First-principles data

## Sn substituting for Ni at the Σ3 (111)[1-10] symmetric tilt grain boundary in CsCl-type NiAl, 1.76 solute atoms per nm²
r2SCAN results
remark: not checked against measurements
E_seg (best site, relative to the matching site in bulk NiAl, negative if bound): -1.37 eV